Within r²SCAN, yttrium interstitial in hydrogenated SiCN glass, 21 at.% hydrogen (charge state 0, ground-state site in each structural model, averaged over models) (remark: the glass is a bond-switching model; the guest binds to a flaw of the glass in some cells) is found to have an atoms-in-molecules (AIM) charge on Y of 1.94 e and a net spin magnetization of 1 Bohr magnetons.